Task: estimate the HSE result for a missing Hf atom paired with a missing O atom (v_{Hf}–v_{O}) in hafnia (Pca21, No. 29) (charge -3, spin 1/2, on the O site with 3 Hf at a mean 2.10 Å, about C1 symmetry, nucleus: Hf with 6 O at 2.01 to 2.24 Å, 3.5 Å from the atom with the most spin) (remark: hardly checked against measurements for such a metal; the electron may be partly the host's own; the orbital term is left out, and may be large; the isotropic part lacks core polarization).
Answer: principal ¹⁷⁷Hf hyperfine value (smallest in size) 135 MHz, principal ¹⁷⁷Hf hyperfine value (middle in size) 141 MHz and principal ¹⁷⁷Hf hyperfine value (largest in size) 176 MHz

Task: estimate the HSE result for a missing Hf atom paired with a missing O atom (v_{Hf}–v_{O}) in HZO (Pc, No. 7) (polar orthorhombic phase, Hf and Zr in alternate (001) planes, charge -1, spin 1/2, on the O site with 2 Hf and 1 Zr at a mean 2.11 Å, about C1 symmetry, nucleus: Hf with 8 O at 2.05 to 2.70 Å, 2.7 Å from the atom with the most spin) (remark: this charge is never the stable one; the isotropic part lacks core polarization).
Answer: principal ¹⁷⁷Hf hyperfine value (smallest in size) -7.76 MHz, principal ¹⁷⁷Hf hyperfine value (middle in size) -8.42 MHz and principal ¹⁷⁷Hf hyperfine value (largest in size) -9.35 MHz

Task: estimate the HSE result for a vacancy of O next to a vacancy of O in HfSiO4 (I41/amd) (charge +1, spin 1/2, about C2v symmetry, nucleus: Hf with 7 O at 2.03 to 2.25 Å, 3.67 Å from the atom with the most spin, mean of 2 alike) (remark: hardly checked against measurements for such a metal; the orbital term is left out, and may be large; the isotropic part lacks core polarization).
Answer: principal ¹⁷⁷Hf hyperfine value (smallest in size) 30.6 MHz, principal ¹⁷⁷Hf hyperfine value (middle in size) 33.3 MHz and principal ¹⁷⁷Hf hyperfine value (largest in size) 46.8 MHz